Simulation summary

formula  system  functional  result
monoclinic hafnium oxide  Irᵢ center, charge +2, spin 1/2, about Ci symmetry, nucleus: O with 1 Ir at 2.01 Å and 3 Hf at 2.13 to 2.23 Å, 2.01 Å from the atom with the most spin, mean of 2 alike  PBEsol on HSE06 geometries  isotropic ¹⁷O HFCC -1.62 MHz; anisotropic ¹⁷O hyperfine coupling constant b (A∥ = a + 2b) -3.96 MHz; ¹⁷O NQCC -4.89 MHz; site spin magnetisation (Voronoi-cell integration) 0.023 electrons
sapphire (alumina)  Hf_Al–Mg_Al complex, charge -1, spin 1/2, about C3 symmetry, nucleus: O with 4 Al at 1.86 to 1.98 Å, 3.37 Å from the atom with the most spin, mean of 3 alike  HSE06  isotropic ¹⁷O HFCC -18.1 MHz; anisotropic ¹⁷O hyperfine coupling constant b (A∥ = a + 2b) -1.50 MHz; ¹⁷O NQCC 2.30 MHz; nuclear quadrupole coupling asymmetry η 0.37; site spin magnetisation (Voronoi-cell integration) 0.027 electrons; s contribution to the site's PAW-sphere spin magnetisation 0.002 electrons